DFT results

With DFT-PBEsol, we obtain for InLu3S6 in R3 a hole eff. mass (directional harmonic avg.) of 0.559 m_e, an isotropic shear modulus μ (Hill approximation) of 27.51 GPa, a Hill Young's modulus E_H of 74.06 GPa, a c11 of 119.1 GPa and a c12 of 68.19 GPa.